β-Si3N4, pair made of a substitutional P impurity at the Si site and a substitutional C impurity at the N site, charge +1, spin 1/2, on the N site with 3 Si at a mean 1.73 Å, about Cs symmetry, nucleus: N with 3 Si at 1.73 to 1.75 Å, 2.82 Å from the atom with the most spin, mean of 2 alike / PBEsol on HSE06 geometries / isotropic hyperfine parameter A_iso of ¹⁴N: 5.87 MHz / nitrogen-14 anisotropic hyperfine parameter (A∥ − a)/2: 4.72 MHz / ¹⁴N nuclear quadrupole coupling constant: -1.53 MHz / ∫(ρ↑ − ρ↓) dV over the atom's Voronoi cell: 0.089 electrons
wurtzite GaN (#186), antisite Ga on the N sublattice, charge +3, spin 1/2, about Cs symmetry, nucleus: N with 4 Ga at 1.93 to 1.96 Å, 2.91 Å from the atom with the most spin, mean of 2 alike / DD-PBE0 on HSE06 geometries (remark: this charge is never the stable one) / isotropic hyperfine parameter A_iso of ¹⁴N: 24.6 MHz / nitrogen-14 anisotropic hyperfine parameter (A∥ − a)/2: 4.83 MHz / ¹⁴N nuclear quadrupole coupling constant: 0.45 MHz / ∫(ρ↑ − ρ↓) dV over the atom's Voronoi cell: 0.096 electrons
w-AlN, C at an interstitial site, charge +3, spin 1/2, about C3v symmetry, nucleus: N with 4 Al at 1.85 to 1.92 Å, 4.54 Å from the atom with the most spin, mean of 3 alike / DD-PBE0 on HSE06 geometries (remark: this charge is never the stable one; a lower, rearranged state exists) / isotropic hyperfine parameter A_iso of ¹⁴N: 2.19 MHz / nitrogen-14 anisotropic hyperfine parameter (A∥ − a)/2: 0.43 MHz / ¹⁴N nuclear quadrupole coupling constant: 0.42 MHz / ∫(ρ↑ − ρ↓) dV over the atom's Voronoi cell: 0.008 electrons